Computed values

| Crystal | System | Functional | Remark | Result |
|---|---|---|---|---|
| amorphous indium gallium zinc oxide (In:Ga:Zn = 5:1:3 in atomic ratio) with interstitial hydrogen | Fermi level at the conduction band minimum, against ½H2 | HSE06 (relaxed in HSE06) | a learned potential made the glass; the activation energy is too high, to judge by measurements | standard deviation over samples of the lowest formation energy plus long-range migration barrier (charge +1) 0.04 eV |
| gas-phase electron-impact dissociative ionization AuBr + e⁻ → Br⁺ + Au + 2e⁻ | - | ωB97M-V//ωB97X-D3(BJ) | not checked against measurements; includes a large, rough spin-orbit shift | thermochemical threshold energy at 0 K 14.26 eV |
| one Ag atom on free-standing monolayer 1H-MoS2 with O in place of one S of the upper face | - | rev-vdW-DF2 on r2SCAN+rVV10 geometries | the same calculation in r2SCAN+rVV10 missed its lab check | binding energy (at its deepest site, against the free atom, positive if bound) 0.73 eV; energy relative to the free atom (at the transition state for passing through) 5.44 eV; energy relative to an adatom on the pristine sheet (at its deepest site) -0.02 eV; energy relative to an adatom on the pristine sheet (at the transition state for passing through) 6.15 eV |
| hcp Ru(0001) / Al-terminated θ-CuAl2(110) junction | listed from the bottom up, matched at 3:1 surface cells, strained by up to 2.3%, close-packed rows parallel | RPBE | the same calculation in r2SCAN missed its lab check; an idealized interface | work of adhesion (between the lower Ru and the upper CuAl2) 2.92 J/m² |